Relaxed structures from a DFT study of the reaction N-H* + AlH3(NEtMe2) → N-AlH2(NEtMe2)* + H2 (first ligand exchange) on β-Si3N4(0001) with 6.0 NH2 and 6.0 NH per nm²

They can include metastable forms, forms that only their symmetry keeps from distorting, and reference structures, such as a clean host or a free molecule. Many lattices were held, and may come from another functional. Learned potentials proposed many of the starting structures, and made any amorphous part.

A slab (1 Al, 4 C, 57 H, 70 N and 45 Si atoms), relaxed in r2SCAN+rVV10 with the first 60 atoms held:
177
Lattice="13.1581 0 0 -6.5791 11.3953 0 0 0 27.5" pbc="T T F"
H 10.907 0.976 6
H 6.859 1.361 6
H 1.971 1.461 6
H 4.328 4.775 6
H 0.28 5.159 6
H 8.55 5.26 6
H -2.251 8.573 6
H 6.859 8.958 6
H 1.971 9.058 6
H 4.546 1.866 6.36
H -0.657 2.727 6.36
H 9.268 3.005 6.359
H -2.033 5.664 6.36
H 5.922 6.525 6.36
H 2.69 6.803 6.359
H 4.546 9.463 6.36
H -0.657 10.323 6.36
H -3.89 10.602 6.359
N 8.772 0 7.197
Si 10.487 0.212 7.197
Si 7.731 1.378 7.197
Si 1.52 2.207 7.197
N -0.203 2.392 7.197
N 4.609 2.426 7.197
N 8.752 2.779 7.197
N 2.193 3.798 7.197
Si 3.908 4.011 7.197
Si 1.152 5.177 7.197
Si 8.099 6.006 7.197
N -1.97 6.225 7.197
N 6.376 6.19 7.197
N 2.173 6.577 7.197
N -4.386 7.597 7.197
Si -2.672 7.809 7.197
Si 7.731 8.975 7.197
Si 1.52 9.804 7.197
N -0.203 9.989 7.197
N 4.609 10.023 7.197
N -4.406 10.375 7.197
N 4.386 0 8.649
N 10.985 1.02 8.649
N 1.97 1.372 8.649
N 6.782 1.406 8.649
Si 5.059 1.591 8.649
Si -1.152 2.42 8.649
Si 9.251 3.586 8.649
N -2.193 3.798 8.649
N 4.406 4.818 8.649
N 0.203 5.205 8.649
N 8.549 5.171 8.649
Si -1.52 5.39 8.649
Si 5.427 6.218 8.649
Si 2.672 7.384 8.649
N 4.386 7.597 8.649
N -2.173 8.617 8.649
N 1.97 8.969 8.649
N 6.782 9.003 8.649
Si 5.059 9.188 8.649
Si -1.152 10.017 8.649
Si -3.908 11.183 8.649
N 8.773 0 10.128
Si 10.495 0.201 10.105
Si 7.739 1.389 10.102
Si 1.505 2.209 10.1
N -0.219 2.394 10.093
N 4.616 2.413 10.094
N 8.761 2.793 10.095
N 2.192 3.799 10.135
Si 3.914 3.998 10.102
Si 1.159 5.19 10.101
Si 8.086 6.006 10.101
N -1.962 6.212 10.095
N 6.361 6.189 10.094
N 2.181 6.59 10.095
N -4.386 7.597 10.133
Si -2.665 7.799 10.102
Si 7.737 8.988 10.103
Si 1.506 9.805 10.102
N -0.219 9.99 10.094
N 4.617 10.01 10.092
N -4.399 10.39 10.095
N 4.387 0.002 11.648
N 10.996 0.999 11.559
N 1.952 1.377 11.555
N 6.796 1.425 11.555
Si 5.077 1.588 11.556
Si -1.165 2.404 11.553
Si 9.247 3.599 11.557
N 4.413 4.8 11.556
N 0.215 5.222 11.558
N 8.531 5.174 11.557
Si -1.506 5.387 11.555
Si 5.415 6.208 11.553
Si 2.666 7.403 11.555
N 4.385 7.594 11.64
N -2.168 8.601 11.556
N 1.948 8.971 11.555
N 6.794 9.016 11.555
Si 5.072 9.183 11.552
Si -1.161 10.007 11.557
Si -3.911 11.199 11.556
N -2.192 3.799 11.651
N -0.148 2.442 12.931
N 4.564 2.453 12.937
N 8.76 2.723 12.942
N 6.419 6.226 12.937
N -2.025 6.251 12.938
N 2.178 6.528 12.942
N -0.158 10.017 12.939
N 4.553 10.039 12.926
N -4.407 10.326 12.938
Si 10.48 0.223 13.036
Si 7.723 1.359 13.02
Si 1.546 2.215 13.014
Si 3.904 4.027 13.019
Si 1.151 5.167 13.014
Si 8.112 6.015 13.011
Si -2.685 7.829 13.018
Si 7.718 8.967 13.021
Si 1.539 9.809 13.018
N 8.772 0.001 13.159
N 2.198 3.804 13.189
N -4.39 7.602 13.183
H 4.158 1.817 13.624
H 9.529 2.649 13.61
H -0.472 3.157 13.584
H -2.46 5.62 13.612
H 2.94 6.479 13.619
H 6.085 6.919 13.609
H 4.151 9.408 13.62
H -3.65 10.28 13.621
H -0.489 10.705 13.618
H 11.962 1.303 14.309
N 10.984 1.044 14.449
N 6.732 1.283 14.43
N 2.098 1.379 14.422
N 4.345 4.931 14.425
N 0.138 5.104 14.427
N 8.663 5.17 14.424
N -2.242 8.728 14.424
N 6.718 8.897 14.428
N 2.099 8.995 14.435
H 8.331 4.216 14.509
H 5.325 5.152 14.542
H -0.53 5.863 14.506
H -1.264 8.952 14.549
H 1.779 0.431 14.569
H 6.071 2.032 14.582
H 1.798 8.041 14.578
H 6.043 9.636 14.571
H 7.258 1.058 15.268
H 2.087 1.922 15.274
H 3.934 4.595 15.285
H 0.679 5.015 15.28
H 8.499 5.691 15.278
H -2.669 8.407 15.283
H 7.21 8.685 15.287
H 2.021 9.545 15.283
H 10.668 3.614 15.643
H -0.417 2.623 15.814
Al 10.519 0.616 16.152
H 8.936 0.557 16.423
C 10.463 3.476 16.705
H 9.388 3.353 16.838
C -0.547 2.413 16.875
H 4.807 10.916 16.959
H -0.031 1.486 17.133
N 11.17 2.267 17.179
H -2.351 4.362 17.256
H -0.126 3.245 17.454
H 9.13 1.075 18.696
C 11.04 2.097 18.655
H 11.631 1.212 18.909
H 9.009 2.819 18.971
H -1.641 2.967 19.131
C 9.62 1.933 19.157
H 9.65 1.775 20.238
